Within LDA, a (001)-oriented TiO₂/SnO₂ superlattice in the rutile structure (3 cation layers alternating with 3, unstressed Amm2 phase, parent rutile axes with a ≤ b) (remark: not checked against measurements; undoped rutile TiO2 comes out much too soft) is found to have an average a-axis polar displacement of titanium atoms of 0.053 Å, a mean polar displacement Δ_Ti along b of 0.053 Å and a site-averaged Ti polar displacement δc of 0.000 Å.
hydrogen interstitial (H_i) in amorphous Ga-Zn oxide with Ga:Zn = 1:1 was studied in HSE06 (remark: a learned potential made the glass; not checked against measurements; the RPA puts such levels lower in energy), where its site-to-site spread (1σ) in the (+1/-1) defect level with only the hydride included in charge state -1 equals 0.18 eV.